First-principles data

[r²SCAN] Ir2USi2 (I4/mmm): crystal density = 13.64 g/cm³, formation energy with respect to competing phases = -98 meV per atom, E_coh = 6.79 eV per atom, Fermi-level density of states = 0.38 per eV per atom
[r²SCAN] NbTiC2 (P4/mmm): crystal density = 6.37 g/cm³, formation energy with respect to competing phases = 0 meV per atom, E_coh = 7.43 eV per atom, Fermi-level density of states = 0.30 per eV per atom
[r²SCAN] Al8Cr4Er (I4/mmm): crystal density = 4.69 g/cm³, formation energy with respect to competing phases = 0 meV per atom, Fermi-level density of states = 0.29 per eV per atom
[r²SCAN] ThAl2CaO6 (Pmn2_1): crystal density = 6.68 g/cm³, formation energy with respect to competing phases = 27 meV per atom, E_coh = 6.78 eV per atom
[r²SCAN] Au4La3Ge4 (Immm): crystal density = 9.96 g/cm³, formation energy with respect to competing phases = -2 meV per atom, E_coh = 4.54 eV per atom, Fermi-level density of states = 0.33 per eV per atom
[PBE] Ga4Ir3LiCs2 (I4/mmm): crystal density = 6.72 g/cm³, formation energy with respect to competing phases = 145 meV per atom, E_coh = 3.76 eV per atom, Fermi-level density of states = 0.36 per eV per atom
[PBE] L10 NiZn (P4/mmm): crystal density = 8.53 g/cm³, formation energy with respect to competing phases = -80 meV per atom, E_coh = 3.18 eV per atom, Fermi-level density of states = 0.30 per eV per atom
[r2SCAN+rVV10] Th2Ge2Sb (I4/mmm): crystal density = 9.05 g/cm³, formation energy with respect to competing phases = 58 meV per atom, E_coh = 5.58 eV per atom, Fermi-level density of states = 0.32 per eV per atom
[r²SCAN] Ru3PrB2 (P6/mmm): crystal density = 9.55 g/cm³, formation energy with respect to competing phases = 49 meV per atom, Fermi-level density of states = 0.63 per eV per atom
[r²SCAN] Tb2HfN2S2 (P21/c): crystal density = 7.56 g/cm³, formation energy with respect to competing phases = 31 meV per atom
[r²SCAN] Mo2AlRbO8 (R-3): crystal density = 3.71 g/cm³, formation energy with respect to competing phases = 25 meV per atom, E_coh = 5.61 eV per atom
[r²SCAN] BiBaO2I (Cmcm): crystal density = 6.56 g/cm³, formation energy with respect to competing phases = -75 meV per atom, E_coh = 4.26 eV per atom
[PBE] ScSiTe (Cmcm): crystal density = 4.28 g/cm³, formation energy with respect to competing phases = 159 meV per atom, E_coh = 4.41 eV per atom, Fermi-level density of states = 0.45 per eV per atom
[r2SCAN+rVV10] PtIrY2Sr (Pmmn), spin-unpolarized: crystal density = 7.85 g/cm³, E_coh = 5.67 eV per atom, Fermi-level density of states = 0.595 per eV per atom
[r²SCAN] Mg2Rh2PdSn4 (I-4m2): crystal density = 7.44 g/cm³, formation energy with respect to competing phases = 8 meV per atom, E_coh = 3.98 eV per atom, Fermi-level density of states = 0.47 per eV per atom
[r2SCAN+rVV10] PtK2F6 (Pnma): crystal density = 4.48 g/cm³, E_coh = 3.86 eV per atom